amorphous In-Zn-O with In:Zn = 1:5, Zn atom (neighbours O at 1.94, 1.98, 2.05, 2.16 and 2.41 Å; nearest metal Zn at 2.81 Å), defect-free, quenched sample 2 | r2SCAN meta-GGA (remark: not checked against measurements; a learned potential made the glass) | initial-state zinc 1s core-electron binding energy minus its mean value in the film without defects 0.14 eV
amorphous In-Ga-Zn oxide (In:Ga:Zn = 1:3:6), Zn atom (bonded to 4 O; 2.89 Å from the defect) at interstitial H (charge -1; as a hydroxyl; nearest metals Zn at 2.3 Å, Zn at 2.4 Å, Ga at 2.4 Å, Zn at 2.7 Å and Zn at 2.9 Å) | r2SCAN meta-GGA (remark: not checked against measurements; a learned potential made the glass; metals trap two of the electrons, and in HSE06 such forms are almost never as stable as charge +1; without the cell's charged background, about 0.2 eV higher per unit of positive charge; with the core hole its sign may differ) | initial-state zinc 1s core-electron binding energy minus its mean value in the film without defects 0.01 eV | initial-state contribution to the Zn 1s binding energy shift, referenced to the same atom with no defect present 0.01 eV
amorphous In-Ga-Zn oxide (In:Ga:Zn = 2:1:1), Zn atom (bonded to 4 O; 3.65 Å from the defect) at interstitial H (charge +1; as a hydroxyl; nearest metals Zn at 2.5 Å, In at 2.7 Å, In at 2.8 Å, In at 3.2 Å and In at 3.2 Å) | r2SCAN meta-GGA (remark: not checked against measurements; a learned potential made the glass; without the cell's charged background, about 0.2 eV higher per unit of positive charge; with the core hole its sign may differ) | initial-state zinc 1s core-electron binding energy minus its mean value in the film without defects 0.08 eV | initial-state contribution to the Zn 1s binding energy shift, referenced to the same atom with no defect present 0.28 eV
amorphous Ga-Zn-O with Ga:Zn = 2:1, Zn atom (bonded to 4 O; 2.60 Å from the defect) at interstitial H (charge +1; as a hydroxyl; nearest metals Zn at 2.3 Å, Ga at 2.4 Å, Zn at 2.6 Å, Zn at 2.8 Å and Ga at 3.1 Å) | r2SCAN meta-GGA (remark: not checked against measurements; a learned potential made the glass; without the cell's charged background, about 0.2 eV higher per unit of positive charge; with the core hole its sign may differ) | initial-state zinc 1s core-electron binding energy minus its mean value in the film without defects -0.15 eV | initial-state contribution to the Zn 1s binding energy shift, referenced to the same atom with no defect present 0.34 eV
amorphous In-Ga-Zn oxide (In:Ga:Zn = 5:1:3), Zn atom (neighbours O at 1.95, 1.95, 1.95 and 2.05 Å; nearest metal In at 2.92 Å), defect-free, quenched sample 1 | r2SCAN meta-GGA (remark: not checked against measurements; a learned potential made the glass) | initial-state zinc 1s core-electron binding energy minus its mean value in the film without defects 0.10 eV
amorphous In-Zn-O with In:Zn = 1:1, Zn atom (bonded to 4 O; 2.62 Å from the defect) (the lower in shift of 2 such) at interstitial H (charge +1; as a hydroxyl; nearest metals Zn at 2.5 Å, Zn at 2.6 Å, Zn at 2.6 Å, Zn at 2.7 Å and Zn at 2.7 Å) | r2SCAN meta-GGA (remark: not checked against measurements; a learned potential made the glass; the structure isn't a minimum in HSE06; includes a lasting rearrangement of the glass; without the cell's charged background, about 0.2 eV higher per unit of positive charge; with the core hole its sign may differ) | initial-state zinc 1s core-electron binding energy minus its mean value in the film without defects -0.24 eV | initial-state contribution to the Zn 1s binding energy shift, referenced to the same atom with no defect present -0.09 eV
amorphous In-Ga-Zn oxide (In:Ga:Zn = 2:1:3), Zn atom (bonded to 4 O; 3.08 Å from the defect) at interstitial H (charge -1; as H on metal; nearest metals In at 1.7 Å, Ga at 2.6 Å, Zn at 2.7 Å, Ga at 2.8 Å and Zn at 3.1 Å) | r2SCAN meta-GGA (remark: not checked against measurements; a learned potential made the glass; usually not the lowest form at this charge; includes a lasting rearrangement of the glass; without the cell's charged background, about 0.2 eV higher per unit of positive charge; with the core hole its sign may differ) | initial-state zinc 1s core-electron binding energy minus its mean value in the film without defects -0.11 eV | initial-state contribution to the Zn 1s binding energy shift, referenced to the same atom with no defect present 0.06 eV
amorphous mixed oxide of indium, gallium and zinc in the atomic proportions 3:1:2, Zn atom (neighbours O at 1.95, 1.98, 1.99 and 2.48 Å; H at 1.77 Å; nearest metal Zn at 2.89 Å; 1.77 Å from the defect) at interstitial H (charge -1; as H on metal; nearest metals Zn at 1.8 Å, In at 1.9 Å, Zn at 2.5 Å, In at 2.7 Å and Ga at 3.3 Å) | r2SCAN meta-GGA (remark: not checked against measurements; a learned potential made the glass; usually not the lowest form at this charge; includes a lasting rearrangement of the glass; without the cell's charged background, about 0.2 eV higher per unit of positive charge; with the core hole its sign may differ) | initial-state zinc 1s core-electron binding energy minus its mean value in the film without defects 0.28 eV | initial-state contribution to the Zn 1s binding energy shift, referenced to the same atom with no defect present 0.38 eV
a-InGaZnO4, Zn atom (bonded to 4 O; 3.13 Å from the defect) at an O vacancy (charge +2; the missing O was bonded to 2 Ga and 1 Zn; nearest metals Ga at 1.6 Å, Zn at 1.9 Å, Zn at 2.5 Å, Ga at 2.8 Å and Zn at 3.1 Å) | r2SCAN meta-GGA (remark: not checked against measurements; a learned potential made the glass; includes a lasting rearrangement of the glass; without the cell's charged background, about 0.2 eV higher per unit of positive charge; with the core hole its sign may differ) | initial-state zinc 1s core-electron binding energy minus its mean value in the film without defects -0.20 eV | initial-state contribution to the Zn 1s binding energy shift, referenced to the same atom with no defect present -0.15 eV
amorphous mixed oxide of indium, gallium and zinc in the atomic proportions 5:1:6, Zn atom (bonded to 5 O; to 4 O without the defect; 3.02 Å from the defect) at an O vacancy (charge +2; the missing O was bonded to 2 In and 2 Zn; nearest metals Zn at 2.0 Å, Zn at 2.4 Å, In at 2.4 Å, In at 2.7 Å and Zn at 3.0 Å) | r2SCAN meta-GGA (remark: not checked against measurements; a learned potential made the glass; without the cell's charged background, about 0.2 eV higher per unit of positive charge; with the core hole its sign may differ) | initial-state zinc 1s core-electron binding energy minus its mean value in the film without defects -0.07 eV | initial-state contribution to the Zn 1s binding energy shift, referenced to the same atom with no defect present -0.06 eV
amorphous mixed oxide of indium, gallium and zinc in the atomic proportions 1:1:2, Zn atom (bonded to 4 O; 3.82 Å from the defect) at interstitial H (charge -1; as H on metal; nearest metals Zn at 1.7 Å, Zn at 1.7 Å, Zn at 2.7 Å, In at 2.9 Å and Zn at 3.0 Å) | r2SCAN meta-GGA (remark: not checked against measurements; a learned potential made the glass; usually not the lowest form at this charge; without the cell's charged background, about 0.2 eV higher per unit of positive charge; with the core hole its sign may differ) | initial-state zinc 1s core-electron binding energy minus its mean value in the film without defects -0.34 eV | initial-state contribution to the Zn 1s binding energy shift, referenced to the same atom with no defect present -0.02 eV
amorphous mixed oxide of indium, gallium and zinc in the atomic proportions 4:2:3, Zn atom (neighbours O at 1.93, 1.97, 2.05 and 2.05 Å; nearest metal Ga at 3.16 Å; 2.48 Å from the defect) at interstitial H (charge +1; as a hydroxyl; nearest metals Zn at 2.4 Å, Zn at 2.5 Å, Zn at 2.6 Å, In at 2.8 Å and In at 3.6 Å) | r2SCAN meta-GGA (remark: not checked against measurements; a learned potential made the glass; includes a lasting rearrangement of the glass; without the cell's charged background, about 0.2 eV higher per unit of positive charge; with the core hole its sign may differ) | initial-state zinc 1s core-electron binding energy minus its mean value in the film without defects 0.05 eV | initial-state contribution to the Zn 1s binding energy shift, referenced to the same atom with no defect present 0.26 eV
amorphous mixed oxide of indium, gallium and zinc in the atomic proportions 2:1:2, Zn atom (bonded to 4 O; 3.50 Å from the defect) at interstitial H (charge -1; as H on metal; nearest metals In at 1.9 Å, In at 2.0 Å, Zn at 3.1 Å, Zn at 3.3 Å and Zn at 3.5 Å) | r2SCAN meta-GGA (remark: not checked against measurements; a learned potential made the glass; usually not the lowest form at this charge; includes a lasting rearrangement of the glass; without the cell's charged background, about 0.2 eV higher per unit of positive charge; with the core hole its sign may differ) | initial-state zinc 1s core-electron binding energy minus its mean value in the film without defects -0.63 eV | initial-state contribution to the Zn 1s binding energy shift, referenced to the same atom with no defect present -0.07 eV
amorphous Ga-Zn oxide (Ga:Zn = 1:5), Zn atom (bonded to 4 O; 3.53 Å from the defect) at an O vacancy holding one H (charge -1; as H on metal; the missing O was bonded to 4 Zn; nearest metals Zn at 1.7 Å, Zn at 2.1 Å, Zn at 2.2 Å, Zn at 2.7 Å and Ga at 3.1 Å) | r2SCAN meta-GGA (remark: not checked against measurements; a learned potential made the glass; it may ionize in a larger cell; metals trap two of the electrons, and in HSE06 such forms are almost never as stable as charge +1; without the cell's charged background, about 0.2 eV higher per unit of positive charge; with the core hole its sign may differ) | initial-state zinc 1s core-electron binding energy minus its mean value in the film without defects 0.10 eV | initial-state contribution to the Zn 1s binding energy shift, referenced to the same atom with no defect present -0.03 eV
amorphous mixed oxide of indium, gallium and zinc in the atomic proportions 1:1:4, Zn atom (bonded to 4 O; to 3 O without the defect; 3.13 Å from the defect) at an O vacancy holding two H (charge +2; as one H on metal and a hydroxyl; the missing O was bonded to 1 In and 3 Zn; nearest metals Zn at 1.9 Å, Zn at 2.0 Å, Zn at 2.4 Å, In at 2.6 Å and Ga at 3.1 Å) | r2SCAN meta-GGA (remark: not checked against measurements; a learned potential made the glass; without the cell's charged background, about 0.2 eV higher per unit of positive charge; with the core hole its sign may differ) | initial-state zinc 1s core-electron binding energy minus its mean value in the film without defects 0.56 eV | initial-state contribution to the Zn 1s binding energy shift, referenced to the same atom with no defect present -0.32 eV
amorphous In-Ga-Zn oxide (In:Ga:Zn = 1:2:1), Zn atom (bonded to 4 O; 3.18 Å from the defect) at interstitial H (charge -1; as a hydroxyl; nearest metals Ga at 2.5 Å, Ga at 2.6 Å, Ga at 2.9 Å, Ga at 3.0 Å and Zn at 3.2 Å) | r2SCAN meta-GGA (remark: not checked against measurements; a learned potential made the glass; metals trap two of the electrons, and in HSE06 such forms are almost never as stable as charge +1; without the cell's charged background, about 0.2 eV higher per unit of positive charge; with the core hole its sign may differ) | initial-state zinc 1s core-electron binding energy minus its mean value in the film without defects 0.04 eV | initial-state contribution to the Zn 1s binding energy shift, referenced to the same atom with no defect present -0.01 eV